First-principles data

Calculations on the etch step (*O)SnF3 + H2O(g) → *OH + SnF3(OH)(g) (H2O breaking the last Sn-O back bond; once the site has reacted with 2 HF; Sn in place of the reacting Si atom; the site also has a dative bond to *OH) on OH-terminated SiO<sub>2</sub>(101) (α-cristobalite, single silanols, 4.9 OH nm⁻²) (1.63 nm² cell) with HSE06-D3(BJ)//r2SCAN+rVV10 (remark: not checked against measurements) yield an E<sub>ads</sub> = E(surface + reactant) − E(surface) − E(reactant) of -0.94 eV and a reaction energy ΔE at the most favourable site found (isolated reactants to isolated products) of 1.13 eV.